According to PBE0-D3(BJ)//ωB97X-D3(BJ), the gas-phase dissociative ionization e⁻ + Ru(CO)3(CNMe) → Ru(CO)3⁺ + CNMe + 2 e⁻ (CNMe: methyl isocyanide) (remark: not checked against measurements) has a 0 K thermochemical limit for the reaction of 9.56 eV.
At the r2SCAN+rVV10 level, monoclinic (P21/c) ZrO2 with Y on 12.5% of the cation sites and compensating vacancies on 3.12% of the O sites (clamped to the polar phase's (001) plane at +2% biaxial strain, in its own lowest orientation, one quasi-random Zr28Y4O62 cell) shows an effective coordination number of Y of 6.6, a mean bond length at Y sites of 2.276 angstrom, an effective coordination number of Zr of 6.5, a mean bond length at Zr sites of 2.136 angstrom, an effective coordination number of O of 3.4 and a mean bond length at O sites of 2.149 angstrom.
At the r2SCAN+rVV10 level, SiH(NMe2)3 adsorbed on Ru(0001), with a quarter layer of O in hcp hollows (2×2) (not dissociated, surface concentration 0.99E14 cm-2) (remark: not checked against measurements; at best metastable, as a reacted form is lower in r2SCAN+rVV10) shows an adsorption energy E_ads (negative = exothermic) of -1.88 eV.
According to HSE06 on r2SCAN geometries, an O atom (bonded to 1 In, 1 Ga and 2 Zn; 3.29 Å from the defect) at an O vacancy holding one H (charge -1; as H on metal; the missing O was bonded to 1 In, 1 Ga and 2 Zn; nearest metals Ga at 1.2 Å, Ga at 1.7 Å, Ga at 2.8 Å, Zn at 3.0 Å and In at 3.3 Å) in amorphous InGaZnO4 cooled from the melt at 3 K/ps (remark: such values missed their lab check; a learned potential made the glass; it may ionize in a larger cell; metals trap two of the electrons, and in HSE06 such forms are almost never as stable as charge +1; the sign means little, as η is near 1) has a NQCC C_Q for ¹⁷O of -3.20 MHz.
At the ωB97M-V/SMD//B3LYP-D4 with no outer waters level, In(CH3S)(H2O)5²⁺ (aq) (distorted octahedral, singlet, ligand bound by 1 thiol S; ligand, in any protonation state: methanethiolate) shows an energy of the highest occupied molecular orbital of -8.947 eV, a LUMO level (possibly a diffuse orbital) of -0.068 eV, a continuum solvation free energy ΔG_solv of -922.5 kJ/mol and a molecular dipole moment referenced to the center of mass of 9.64 D.
According to HSE06 on r2SCAN geometries, P63mc ZnO containing 1.2×10²¹ cm⁻³ of Ge_Zn substitutional defects (2.78% of Zn sites) (neutral dopants arranged periodically, fixed undoped r2SCAN cell, without spin-orbit interaction) (remark: this method missed its lab check) has a BM shift (undoped host, RBA, same electron density n) of 1.887 eV, a rigid-band electron optical effective mass of the undoped host at equal carrier density of 0.533 m0 and an unscreened plasma energy of the undoped host in the rigid-band approximation at the same electron concentration of 2.47 eV.
At the rev-vdW-DF2 level, an adlayer of atomic Si on Si-terminated HfSi(210) (axes b < c < a) (A = 1.07 nm²) shows an eΦ at an adsorbate coverage of 18.7 per nm² of 4.33 eV and a mean Bader partial charge summed over each adsorbate, at 18.7 adsorbates per square nanometer of -0.14 e.
According to scalar-relativistic CCSD(T), an isolated neutral Br–Ba atom pair (state: lowest found, energy reference: free atoms) (remark: not checked against measurements) has an E_int at R = 2 Å of 4.045 eV, an E_int at R = 2.2 Å of -0.345 eV and an E_int at R = 2.4 Å of -2.560 eV.